Simulation summary

rev-vdW-DF2 predicts that the reaction W((CH3)3CN)2(N(CH3)2)* → W((CH3)3CN)(N(CH3)2)* + (CH3)3CN* on Si-terminated tetragonal WSi2(112) (remark: this method puts whole depositions too far uphill) has a reaction energy (each species adsorbed separately) of -0.64 eV.
HSE06 gives a vacancy of O next to a vacancy of O in rutile GeO2 [P42/mnm] (in its lowest form at each charge) (remark: it may have changed its form; not checked against measurements) a change in formation energy at +2% biaxial strain in the (001) plane (charge 0) of -493 meV.